Computed values

Q: What does r2SCAN+U give for CsCdMoF6 (space group #74)?
A: The a-axis electron effective mass is 0.55 mₑ, the m_e* along c is 0.60 mₑ and the electron effective mass along the b axis is 0.68 mₑ.

Q: What does r2SCAN+U give for K2VF5·H2O (space group #15)?
A: The m_h* along a is 39 mₑ and the hole effective mass along the b axis is 46 mₑ.